Simulation summary

At the r²SCAN on r²SCAN+rVV10 geometries level, a slab model of the tetragonal ZrO2 (101) surface (P42/nmc, free-standing, 6 cation layers) (indexed on a 3.6 × 3.6 × 5.2 Å cell, bare, doped with 2 Y for Zr and 1 O vacancy per 45 Å² cell, dopants in the second cation layer) (remark: the same calculation in r2SCAN+rVV10 missed its lab check; the doped film is only metastable with the dopants in the middle) shows a segregation energy from the film's middle (negative if favorable) of -0.440 eV per Y. At the r²SCAN+rVV10 level, a slab model of the tetragonal HfO2 (101) surface (P42/nmc, free-standing, 6 cation layers) (indexed on a 3.6 × 3.6 × 5.2 Å cell, bare, doped with 1 Y for Hf and 1 interstitial H per 45 Å² cell, dopants in the second cation layer) (remark: this method missed its lab check; the doped film is only metastable; the doped film is only metastable with the dopants in the middle) shows a segregation energy from the film's middle (negative if favorable) of -0.646 eV per Y. At the r²SCAN on r²SCAN+rVV10 geometries level, a freestanding (-111)-oriented monoclinic Hf0.5Zr0.5O2 (P21/c) thin film with a thickness of 6 cation layers (Hf and Zr in alternate planes, bare, doped with 2 Y for Hf and 1 O vacancy per 44 Å² cell, dopants in the second cation layer) (remark: the same calculation in r2SCAN+rVV10 missed its lab check; includes a move of the O vacancy to the surface) shows a segregation energy from the film's middle (negative if favorable) of -0.503 eV per Y. According to LDA on r²SCAN+rVV10 geometries, a freestanding (0001)-oriented α-Al2O3 (corundum structure, R-3c) film 7 cation layers thick (indexed on a 4.8 × 4.8 × 13.0 Å cell, 2×2 cell, bare, doped with 1 Y for Al per 78 Å² cell, dopants in the outermost cation layer) (remark: the same calculation in r2SCAN+rVV10 missed its lab check) has a segregation energy from the film's middle (negative if favorable) of -1.863 eV per Y.